r²SCAN+rVV10 predicts that a free-standing HfO2 slab (parent phase: polar orthorhombic Pca21, orientation: (101), cation layers: 10) (bare slab, polar direction along c) (remark: not checked against measurements; it may have no barrier to the lower form; only metastable) has an average bond length in cation layer 1 from the positive polar surface of 2.031 Å, an average bond length in cation layer 2 from the positive polar surface of 2.140 Å, an average bond length in cation layer 3 from the positive polar surface of 2.118 Å, an average bond length in cation layer 4 from the positive polar surface of 2.131 Å, an average bond length in cation layer 5 from the positive polar surface of 2.123 Å and an average bond length in cation layer 6 from the positive polar surface of 2.117 Å. r²SCAN+rVV10 predicts that a free-standing (001) film of 6 cation layers cut from antipolar orthorhombic (Pbca) ZrO2 (indexed on a 10.1 × 5.3 × 5.1 Å cell, in-plane lattice relaxed, with areas as cut, bare) (remark: not checked against measurements) has a mean metal–ligand bond distance ⟨d⟩ in metal layer 1 numbered from the surface and averaged over the two faces of 2.065 Å, a mean metal–ligand bond distance ⟨d⟩ in metal layer 2 numbered from the surface and averaged over the two faces of 2.146 Å and a mean metal–ligand bond distance ⟨d⟩ in metal layer 3 numbered from the surface and averaged over the two faces of 2.148 Å. r²SCAN+rVV10 predicts that a free-standing (011) slab of monoclinic (P21/c) Hf0.5Zr0.5O2 with 8 cation layers (hafnium and zirconium occupying alternate planes, 2 H2O added to each face of the 38 Å² cell) (remark: not checked against measurements; sensitive to the arrangement of H) has a layer-averaged bond length for cation layer 1 (layer 1 at the face with the higher vacuum level) of 2.099 Å, a layer-averaged bond length for cation layer 2 (layer 1 at the face with the higher vacuum level) of 2.127 Å, a layer-averaged bond length for cation layer 3 (layer 1 at the face with the higher vacuum level) of 2.132 Å, a layer-averaged bond length for cation layer 4 (layer 1 at the face with the higher vacuum level) of 2.132 Å, a layer-averaged bond length for cation layer 5 (layer 1 at the face with the higher vacuum level) of 2.132 Å and a layer-averaged bond length for cation layer 6 (layer 1 at the face with the higher vacuum level) of 2.132 Å.